First-principles data

Q: What does r2SCAN meta-GGA give for Rb2ScSbSe4 (space group P2/m)?
A: The density is 4.621 g/cm³, the mean distance to the nearest neighbour is 2.945 Å, the lattice constant a is 7.222 Å, the lattice constant b is 4.120 Å, the lattice constant c is 8.231 Å and the β of the conventional cell is 106.5 °.

Task: estimate the r2SCAN meta-GGA result for the Co-Au-In compound CoAu$_{6}$In$_{2}$ (space group No. 12).
Answer: density 15.23 g/cm³, mean distance to the nearest neighbour 2.812 Å, lattice constant a 9.476 Å, lattice constant b 3.963 Å, lattice constant c 9.041 Å and β of the conventional cell 109.2 °

Q: What does r2SCAN meta-GGA give for the Pd-In compound Pd$_{3}$In$_{4}$ (space group No. 166)?
A: The density is 8.729 g/cm³, the mean distance to the nearest neighbour is 2.730 Å, the lattice constant a is 4.177 Å, the lattice constant c is 29.40 Å and the mean distance from the In site to its first shell of neighbours is 2.833 Å.

Q: What does HSE06 hybrid DFT give for InGa$_{6}$As$_{7}$ (indium gallium arsenide) (space group No. 146)?
A: The density is 5.302 g/cm³, the mean distance to the nearest neighbour is 2.469 Å, the lattice constant a is 10.74 Å, the lattice constant c is 9.947 Å and the mean distance from the As site to its 4 nearest neighbours is 2.487 Å.

Q: What does r2SCAN meta-GGA give for Sn$_{6}$GePb$_{5}$ (space group No. 156)?
A: The density is 6.844 g/cm³, the mean distance to the nearest neighbour is 2.846 Å, the lattice constant a is 4.676 Å, the lattice constant c is 23.33 Å and the mean distance from the Pb site to its 4 nearest neighbours is 2.933 Å.

Task: estimate the r2SCAN meta-GGA result for the Ba-Hg-Zn compound BaHgZn$_{2}$ (space group No. 160).
Answer: density 7.324 g/cm³, mean distance to the nearest neighbour 2.895 Å, lattice constant a 4.535 Å, lattice constant c 17.90 Å and mean distance from the Hg site to its 6 nearest neighbours 2.827 Å

Task: estimate the DFT (PBEsol) result for Mg$_{2}$Hg$_{4}$Se$_{4}$TeS (space group No. 8).
Answer: density 6.482 g/cm³, mean distance to the nearest neighbour 2.576 Å, lattice constant a 7.446 Å, lattice constant b 12.92 Å, lattice constant c 7.449 Å and β of the conventional cell 108.5 °

Task: estimate the r2SCAN meta-GGA result for Mg$_{6}$STe$_{5}$ (space group No. 156).
Answer: density 3.561 g/cm³, mean distance to the nearest neighbour 2.699 Å, lattice constant a 4.482 Å, lattice constant c 21.87 Å and mean distance from the Mg site to its 4 nearest neighbours 2.745 Å